Simulation summary

crystal	theory	valence offset (film less substrate) [eV]	conduction offset (film less substrate) [eV]
P4bm Ba2TiSi2O8(100) on I-42d SiO2(101)	r2SCAN+rVV10 with HSE06 band edges	1.36	-0.605
cubic C(110) on Ba2BiSbO6(10-14)	r2SCAN+rVV10 with HSE06 band edges	-0.0542	2.55
BP(110) on CdZnTe2(100) [zincblende (110)]	r2SCAN+rVV10 with HSE06 band edges	0.246	0.667
Ba4As2O(101) on Ga3PO7(11-20)	r2SCAN+rVV10 with HSE06 band edges	3.63	-0.704
monoclinic ZrO2(11-1) on Ag3PS4(100), coincidence cell 2	r2SCAN+rVV10 with HSE06 band edges	-1.44	1.46
P63cm YInO3(11-20) on Fdd2 Sr3P4(110)	r2SCAN+rVV10 with HSE06 band edges	-1.96	0.109
4H SiC(10-10) on MgO(100)	r2SCAN+rVV10 with HSE06 band edges	1.63	-1.92
I-42d AgGaSe2(101) on Pm-3m BaSnO3(110)	r2SCAN+rVV10 with HSE06 band edges	2.59	1.39